Computed values

Zn on Ga's site with added H near the interface of Al2O3 on cation-terminated In0.5Ga0.5As(001), 3.4 Å into the In0.5Ga0.5As from interface 1, the upper cation-terminated (001) face of In0.5Ga0.5As against Al2O3 by DFT-r2SCAN (remark: one site in one model; not checked against measurements) => reaction energy ΔE of passivation by atom exchange with H2 molecules, for a Fermi level in the middle of the In0.5Ga0.5As band gap (ΔE < 0 if exothermic) 0.21 eV
Cl interstitial in low-density amorphous InGaZnO4 (5.53 g/cm³), charge -1, as a chloride ion, with Cl bonded to Zn at 2.23 Å, Zn at 2.44 Å by DFT-r2SCAN (remark: a learned potential made the glass) => ω_max of the defect (harmonic, host fixed) 274 cm⁻¹, Bader charge of that Cl -0.64 e
Co_i in amorphous TiSi2O6, charge +3, Fermi level at mid-gap, mean over cells' lowest sites by DD-PBE0 on r2SCAN geometries (remark: not checked against measurements; a learned potential made the glass) => E_sol (ref. free Co atom) -2.43 eV
amorphous In-Ga-Zn oxide (In:Ga:Zn = 2:1:2), Zn atom (bonded to 4 O; 3.70 Å from the defect) at an O vacancy holding two H (charge 0; as two H on metals; the missing O was bonded to 1 In, 1 Ga and 1 Zn; nearest metals Ga at 1.7 Å, Zn at 2.1 Å, In at 2.2 Å, Zn at 3.4 Å and Ga at 3.5 Å) by LAK on r2SCAN geometries (remark: such values missed their lab check; a learned potential made the glass) => ⁶⁷Zn quadrupole coupling C_Q (eQV_zz/h) 20.5 MHz